Simulation summary

PW91 run on cubic CsO4Cl, (001) biaxial strain, ε = +0.8% finished: minimum optical phonon frequency ω_min at the Γ point (imaginary modes negative) = 52.51 cm-1
GGA-PBEsol run on AlB2-type tantalum diboride [P6/mmm, no. 191], under biaxial strain of +1.5% in the (0001) plane, other dimensions fixed finished: minimum optical phonon frequency ω_min at the Γ point (imaginary modes negative) = 387.0 cm-1
rev-vdW-DF2 run on aluminum thiophosphate [P-42c, no. 112], (001) biaxial strain, ε = +2% finished: minimum optical phonon frequency ω_min at the Γ point (imaginary modes negative) = 67.95 cm-1
rigid-ion Morse (force field) run on hexagonal gadolinium oxide [P-3m1, no. 164], uniaxially strained by -3% along [1-100] finished: minimum optical phonon frequency ω_min at the Γ point (imaginary modes negative) = 87.24 cm-1